DFT results

crystal & space group & case & experiment & method & remark & result \\
\hline
tetragonal Al2 Ba1 Te4 & P4/nbm & Al self-interstitial, under the most favorable growth conditions for the defect & - & r2SCAN+rVV10 with HSE06 band edges & further charges may be stable & formation energy with Fermi level at valence band top (charge +3) 0.17 eV; formation energy with Fermi level at valence band top (charge +2) -0.16 eV; formation energy with Fermi level at valence band top (charge +1) 0.06 eV \\
(101)-oriented monoclinic Ga2 P4 Sr3 surface & C2/c & Ga-terminated, with P beneath & - & r2SCAN meta-GGA & - & outer atoms move out from slab middle (Ga) -0.69 Å \\
triclinic Ce1 Hf3 O8 & P1 & Hf vacancy defect, crystallographic site 1a located at 0.48, 0.51, 0.95 & - & r2SCAN with HSE06 band edges & - & unpaired electrons (charge +4) 0.00; unpaired electrons (charge +2) 0.00; unpaired electrons (charge +1) 1; unpaired electrons (charge 0) 0.00; unpaired electrons (charge -1) 1; unpaired electrons (charge -2) 0.00 \\
(110)-oriented cubic Al1 N1 surface & Fm-3m & terminated by half a layer of Al1 N1, with Al1 N1 beneath, from the bulk band edges & Al1 N1 (P63mc): ionisation energy 9.5 eV (air-exposed epitaxial film, unchanged after sputter and anneal, synchrotron ARUPS) & r2SCAN meta-GGA & - & ionization energy 5.19 eV \\
(100)-oriented monoclinic Ba1 Mo3 O10 surface & P2_1/c & terminated by 2 O, with O beneath & - & r2SCAN meta-GGA & - & outer atoms move out from slab middle (O) -0.01 Å \\
zinc-blende CdSe & F-43m & Se diffusing interstitially, path: the easiest & - & HSE06 on a learned potential's paths & - & migration barrier 0.24 eV \\
α-SnS & - & Sn on the S site & - & r2SCAN+rVV10 with HSE06 band edges & further charges may be stable & emission width at 300 K (hole capture at charge -1) 0.26 eV \\
Zr2Ni2In & P4/mbm & neutral In vacancy, In-rich & - & r2SCAN meta-GGA & ends as Ni on In's site beside a vacancy of Ni & unrelaxed formation energy 3.26 eV; change of net moment 0.0 μB \\
(110)-oriented rutile-like CoC4N6 surface & - & N-terminated, with 2 C beneath & - & r2SCAN meta-GGA & - & outer atoms move out from slab middle (N) -0.04 Å \\
(110)-oriented monoclinic Bi1 O4 Y1 surface & C2/c & O-terminated, with Y beneath, from the bulk band edges & - & r2SCAN meta-GGA & - & ionization energy 5.80 eV \\
(101)-oriented tetragonal Al1 In3 Sb4 surface & I-42m & Sb-terminated, with In beneath & - & r2SCAN+rVV10 & - & work function 4.63 eV \\
α-TeO2 & P4_12_12 & substitutional N impurity at the O site & - & HSE06 hybrid DFT & - & transition level above valence band (+3/+2) 1.16 eV; transition level below conduction band (+3/+2) 3.00 eV \\